Calculated properties

Task: estimate the r2SCAN+rVV10 result for the etch step (*Ge)(*GeH)Ge(OH)2 + H2O(g) → (*Ge)Ge(OH)3 + *GeH2 (H2O breaking the Ge-Ge chain bond; once the site has reacted with 1 H2O) on Ge(110) with a single hydrogen atom chemisorbed on each first-layer germanium atom (1.36 nm² cell) (remark: this method missed its lab check on barriers).
Answer: activation barrier (from the adsorbed state) 1.68 eV, transition-state energy (relative to the separated reactants) 1.19 eV and reverse barrier 0.76 eV

Task: estimate the HSE06-D3(BJ)//r2SCAN+rVV10 with a ωB97M-V cluster correction result for the etch step (*Si)2SiF2 + Br2(g) → (*Si)SiBrF2 + *SiBr (Br2 breaking the Si-Si back bond; once the site has reacted with 1 F2) on Si(111) with a single fluorine atom chemisorbed on each first-layer silicon atom (1.15 nm² cell) (remark: r2SCAN+rVV10 missed its lab check on barriers; a lower path may exist; an adsorbed atom starts beneath the surface).
Answer: activation barrier (from the adsorbed state) 1.32 eV, transition-state energy (relative to the separated reactants) 1.11 eV and overall barrier (largest rise from any state to a later one) 1.32 eV

Q: What does RPBE//r2SCAN+rVV10 give for the ligand transfer F* + SiBr(CH3)3 → Br* + SiF(CH3)3, which hands Br to a top Si atom (originally bonded to 3 O and 1 F) on crystalline SiO2 in the α-cristobalite form, (101) face, with 4.9 F atoms/nm² (1.63 nm² cell) (remark: r2SCAN+rVV10 missed its lab check on barriers)?
A: The activation barrier (from the adsorbed state) is 2.08 eV, the transition-state energy (relative to the separated reactants) is 2.34 eV, the reverse barrier (from the adsorbed products) is 1.91 eV and the overall barrier (largest rise from any state to a later one, desorption included) is 2.34 eV.

Q: What does r2SCAN+rVV10 give for the reaction H2O → OH* + H* (dissociative adsorption) on adsorbate-free Cu(100) (1.01 nm² cell) (remark: this method missed its lab check on barriers)?
A: The activation barrier (from the adsorbed state) is 0.82 eV, the transition-state energy (relative to the separated reactants) is 0.33 eV and the reverse barrier is 1.00 eV.

Task: estimate the rev-vdW-DF2//r2SCAN+rVV10 result for the etch step (*N)2(*NH)SiH + H2O(g) → (*N)(*NH)SiH(OH) + *NH (H2O breaking the Si-N back bond (to *N)) on (0001) face of β-Si3N4 carrying 6.0 Si–H and 6.0 NH per nm² (1.50 nm² cell) (remark: r2SCAN+rVV10 missed its lab check on barriers).
Answer: activation barrier (from the adsorbed state) 1.36 eV, transition-state energy (relative to the separated reactants) 0.99 eV, reverse barrier 0.31 eV and overall barrier (largest rise from any state to a later one) 1.36 eV

Task: estimate the r2SCAN+rVV10 result for the reaction NH3(g) + CH3* → NH2* + CH4(g) (exchange with a surface group; the molecule's H atom bonds to the surface group's C atom, and the rest of the molecule stays on the surface) at a surface In atom on InN (11-20) surface, otherwise clean (a neighbouring N bears H, 1.40 nm² cell) (remark: not checked against measurements).
Answer: activation barrier (from the adsorbed state) 1.70 eV, transition-state energy (relative to the separated reactants) 0.11 eV and reverse barrier (from the adsorbed products) 0.49 eV

Q: What does ωB97M-V//r2SCAN+rVV10 give for the reaction O-H* + ZnEt2 → O-ZnEt* + C2H6 (first ligand exchange) on hydroxylated m-ZrO2(-111) surface bearing 2.3 terminal and 2.3 bridging OH plus 2.3 H2O per nm² (1.33 nm² cell) (remark: r2SCAN+rVV10 missed its lab check on barriers; other bonds change too)?
A: The activation barrier (from the adsorbed state) is 0.65 eV, the transition-state energy (relative to the separated reactants) is -0.42 eV, the reverse barrier (from the adsorbed products) is 1.31 eV and the overall barrier (largest rise from any state to a later one, desorption included) is 0.65 eV.

Task: estimate the rev-vdW-DF2//r2SCAN+rVV10 result for the reaction O-H* + AlMe2(OiPr) → O-AlMe(OiPr)* + CH4 (first ligand exchange) on hydroxylated anatase TiO2(001) surface with a terminal OH density of 4.7 nm⁻² (1.28 nm² cell) (remark: r2SCAN+rVV10 missed its lab check on barriers; a barrierless path may exist).
Answer: activation barrier (from the adsorbed state) 0.73 eV, transition-state energy (relative to the separated reactants) -1.13 eV and reverse barrier (from the adsorbed products) 1.66 eV

Task: estimate the HSE06-D3(BJ)//r2SCAN+rVV10 result for the reaction Ga(C2H5)3(g) → Ga(C2H5)2* + C2H5* (dissociative adsorption; Ga(C2H5)2 goes to the As atom and C2H5 to the In atom) at two bonded surface atoms (bare In and bare As) on clean InAs(110) (1.57 nm² cell) (remark: r2SCAN+rVV10 missed its lab check on barriers; a higher saddle may lie on the way; a lower path may exist).
Answer: activation barrier (from the adsorbed state) 0.52 eV, transition-state energy (relative to the separated reactants) -1.02 eV, reverse barrier 0.62 eV and overall barrier (largest rise from any state to a later one) 0.52 eV

Q: What does HSE06-D3(BJ)//r2SCAN+rVV10 give for the ligand transfer O* + COF2 → O-COF* + F*, which hands F to a top In atom (originally bonded to 5 O) on clean In2O3(111), bixbyite (D5_3) structure (1.78 nm² cell) (remark: not checked against measurements; a barrierless path may exist; a higher saddle may lie on the way; the saddle covers only a later part of the step)?
A: The activation barrier (from the adsorbed state) is 0.10 eV and the transition-state energy (relative to the separated reactants) is -1.32 eV.

Task: estimate the RPBE//r2SCAN+rVV10 result for the etch step (*Ge)GeCl3 + HCl(g) → *GeH + GeCl4(g) (HCl breaking the last Ge-Ge back bond; once the site has reacted with 2 Cl2) on Si0.5Ge0.5(100)-(2×1), with one Cl on each dimer atom (at the Ge that starts bonded to Cl at 2.17, Cl at 2.17, Cl at 2.18 and Ge at 2.57 Å, whose 2.57 Å bond breaks, 1.22 nm² cell) (remark: r2SCAN+rVV10 missed its lab check on barriers; includes the strain of a crowded layer; one random arrangement of the alloy).
Answer: activation barrier (from the adsorbed state) -0.25 eV, transition-state energy (relative to the separated reactants) -0.19 eV and overall barrier (largest rise from any state to a later one, desorption included) 0.06 eV

Q: What does r2SCAN+rVV10 give for the reaction AsH3(g) + CH3* → AsH2* + CH4(g) (exchange with a surface group; the molecule's H atom bonds to the surface group's C atom, and the rest of the molecule stays on the surface) at a surface Ga atom on GaAs (110) surface, otherwise clean (a neighbouring As bears H, 1.35 nm² cell) (remark: not checked against measurements)?
A: The activation barrier (from the adsorbed state) is 1.02 eV, the transition-state energy (relative to the separated reactants) is 0.31 eV and the reverse barrier (from the adsorbed products) is 1.44 eV.